formula; case; method; Bader charge of Sb [e]; Hirshfeld moment of Sb [μB]; net spin moment [μB]; shortest Sb-C distance [Å]
Sb adatom on suspended graphene containing a divacancy (DV); at its adsorption site; r²SCAN+rVV10; 1.28; 0.01; 1; 2.18